First-principles data

We ran HSE06 on cubic SrTiO3 (space group Pm-3m, #221) and found that its calculated E_g is 3.2 eV. In experiments on it, the band gap is 3.2 eV (cubic perovskite). When Zn2HfZrO6 (space group P4/mmm, #123) is calculated with PBE, the volumetric mass density is 5.956 g/cc, the average nearest-neighbor distance ⟨d_NN⟩ is 2.190 Å, the lattice parameter a is 4.098 Å, the length of lattice vector c is 8.242 Å and the mean distance between the zinc site and the 12 closest atoms is 2.907 Å. When Co2NiSi6 (space group I4/mmm) (-2.4% biaxial strain in the (001) plane) is calculated with PBEsol, the electronic density of states near the Fermi level (within about 0.2 eV) is 0.247 states/eV per atom, the elastic strain energy is 10.93 meV per atom and the mean in-plane stress (negative in compression) is -5.914 GPa. We ran PBEsol on vacancy-ordered double perovskite Cs2PtCl6 (space group Fm-3m) (+0.5% uniaxial strain along [111]) and found that its conduction-band effective mass is 0.83 m_e. We ran MACE-MPA-0+D3(BJ) (machine-learned potential) on CuAu-ordered GaAlN2 (under biaxial strain of +2% in the (001) plane) and found that its volume per atom is 11 A^3/atom. We ran PBEsol on Ba2AlTaO6 (space group P4/mmm, #123) (under biaxial strain of +1% in the (001) plane) (remark: doubtful) and found that its total (electronic + ionic) dielectric constant is 48. When ZnMn2S4 (space group Fd-3m, #227) is calculated with PET-OMat-S (machine-learned potential), the E_form is -0.6 eV per atom. We ran r2SCAN on Fe7Co4Pd3 (space group P4/mmm) (on the lattice of Fe7Co4Ni3) and found that its electronic density of states near the Fermi level (within about 0.4 eV) is 0.534 states/eV per atom, its electron spin polarization in an energy window around E_F is -56.34 % and its max. atomic spin moment m_s is 3.210 μB.